DFT results

At the RPBE//rev-vdW-DF2 level, CH3CH2I* → C2H5* + I* on Ru(0001) with 2.9 trimethylenemethane units per nm² preadsorbed (1.02 nm² cell, tmm: trimethylenemethane) shows an Ea of the reverse step, with the products adsorbed apart as the reference of 1.97 eV and an ETS relative to the gas-phase reactant of 2.53 eV.